Computed values

Crystal  Space group  System  Functional  Remark  Result
LaPdAuIn  R3m  Cd substituting for Au, 1 in 8  HSE06 hybrid DFT  -  DOS within ~0.4 eV of EF 0.465 states/eV per atom
Al8Fe4Sc  I4/mmm  neutral Sc antisite on the Fe site, 26-atom cell  DFT-LDA  -  DOS within ~0.4 eV of EF 0.618 states/eV per atom; spin polarization near EF -13.81 %; cell spin magnetic moment 6.839 μ_B; max. atomic spin moment ms 1.298 μ_B
Ga5Rh2  P-1  neutral vacant Ga site (9-fold site), 28-atom cell  DFT (PBEsol)  -  DOS within ~0.4 eV of EF 0.283 states/eV per atom
MgNi2IrO6  R3  -  DFT (PBEsol)  -  DOS within ~0.4 eV of EF 0.561 states/eV per atom; spin polarization near EF 21.27 %; max. atomic spin moment ms 0.671 μ_B
In8Ag4Sr  C2/m  neutral Ag antisite on the In site (10-fold site), 26-atom cell  r2SCAN+SOC  -  DOS within ~0.4 eV of EF 0.303 states/eV per atom
L12 Fe3Ge  -  Zr substitutional on Fe, 4.17% Zr  MS-PBEl  -  DOS within ~0.4 eV of EF 0.596 states/eV per atom; spin polarization near EF -7.67 %; cell spin magnetic moment 51.74 μ_B; max. atomic spin moment ms 2.493 μ_B
BiInTi4N2  P-6m2  P substitutional on N, 1 in 8  HSE06 hybrid DFT  -  DOS within ~0.4 eV of EF 0.461 states/eV per atom
IrWNb6  Amm2  -  r2SCAN+SOC  -  DOS within ~0.4 eV of EF 0.681 states/eV per atom
Bi4Y3La5As2Te2  Cm  -  r2SCAN meta-GGA  -  DOS within ~0.4 eV of EF 0.329 states/eV per atom; mixing enthalpy with respect to P2/m La4Bi2AsTe and P2/m Y4Bi2AsTe 21.91 meV/atom
Cu5Rh2  P-1  -  r2SCAN+D3(BJ)  -  DOS within ~0.4 eV of EF 0.922 states/eV per atom
Ni12Hf2P7  P-6  Zr substitutional on Hf (18-fold site), 1 in 4  r2SCAN meta-GGA  -  DOS within ~0.4 eV of EF 0.446 states/eV per atom
Zn8Pd4Y  C2/m  Cd substitutional on Zn (12-fold site), 1 in 16  HSE06 hybrid DFT  -  DOS within ~0.4 eV of EF 0.370 states/eV per atom
Nb2WVS8  Pmm2  neutral Nb vacancy (site 2 of 2), 24-atom cell  DFT (PBEsol)  doubtful: the cell, or its vacuum, may be too small for this result  DOS within ~0.4 eV of EF 0.437 states/eV per atom; cell spin magnetic moment 0.000 μ_B
Ti2Ni3Cu3  R32  -  r2SCAN meta-GGA  -  DOS within ~0.4 eV of EF 0.442 states/eV per atom
CuNiIrS4  Imma  Co substituting for Ni, 1 in 4  optB88-vdW  -  DOS within ~0.4 eV of EF 0.512 states/eV per atom
In2Pd4Mg3  P-3m1  neutral Mg antisite on the In site, 36-atom cell  OFR2  -  DOS within ~0.4 eV of EF 0.374 states/eV per atom
InAu4Pd  C2/m  neutral vacant Au site (next to 7 Au, 3 In and 2 Pd), 36-atom cell  HLE17  -  DOS within ~0.4 eV of EF 0.292 states/eV per atom
Sn4CuRu  Fmmm  -  HSE06 hybrid DFT  -  DOS within ~0.4 eV of EF 0.310 states/eV per atom
Mo2TiSi2C5  P3m1  neutral vacant C site (site 2 of 5), 40-atom cell  DFT-LDA  -  DOS within ~0.4 eV of EF 0.492 states/eV per atom
Al5Mg7Ba  Cm  neutral interstitial Al, 26-atom cell  HSE06 hybrid DFT  -  DOS within ~0.4 eV of EF 0.324 states/eV per atom
Au8Cu  I4/mmm  neutral Cu-on-Au antisite (next to 10 Au and 2 Cu), 27-atom cell  WC  -  DOS within ~0.4 eV of EF 0.282 states/eV per atom
FeZr2Si2  C2/m  neutral C interstitial, 30-atom cell  DFT-LDA  -  DOS within ~0.4 eV of EF 0.615 states/eV per atom
Ca2Pd4CuAs3  P-4m2  -  r2SCAN meta-GGA  -  DOS within ~0.4 eV of EF 0.464 states/eV per atom
Ti5In2  C2/m  Ga substituting for In, 1 in 8  GAM  -  DOS within ~0.4 eV of EF 1.162 states/eV per atom